Calculated properties

## RhF6* → RhF5* + F* on Rh(111) precovered with 7.9 CO/nm², cell cross-section 1.01 nm^2
harmonic transition-state theory on RPBE//rev-vdW-DF2 results
remark: may be too fast, as any rise to the separated fragments isn't counted
log10(k_1/s⁻¹), forward step, T = 200 °C: 5.0
log10(k_1/s⁻¹), forward step, T = 300 °C: 6.4
log10(k_1/s⁻¹), forward step, T = 400 °C: 7.4

## elementary step HCOOH* + F* ⟶ HCOO* + HF* on F-precovered Mo(321) at 10.8 F per nm², cell cross-section 1.11 nm^2
harmonic transition-state theory on RPBE//rev-vdW-DF2 results
base-10 logarithm of the per-site forward rate constant in s⁻¹ at 200 °C and unit coverages: 0.5
base-10 logarithm of the per-site forward rate constant in s⁻¹ at 300 °C and unit coverages: 2.4
base-10 logarithm of the per-site forward rate constant in s⁻¹ at 400 °C and unit coverages: 3.9
log10 of the site-normalized backward rate constant in s⁻¹ at unit coverages, 300 °C: 2.0

## reaction IrO(EtCp)* → IrO* + (EtCp)* on Ir(211)
harmonic transition-state theory on rev-vdW-DF2 results
remark: this method missed its lab check on barriers; an adsorbate's ring lies on the surface, and has nearly left its metal; no saddle, as the path falls straight to the products
log10(k_1/s⁻¹), forward step, T = 200 °C: 12.2
log10(k_1/s⁻¹), forward step, T = 300 °C: 12.3
log10(k_1/s⁻¹), forward step, T = 400 °C: 12.3